crystal, symmetry, theory, work function [eV]
CoLaB4 (021), No. 55, r2SCAN, 3.37
AlCo8Si4 (11-20), No. 166, r2SCAN, 4.79
AlMn3Th2 (01-15), No. 166, r2SCAN, 3.42
BiY2Se (10-11), No. 194, r2SCAN, 3.84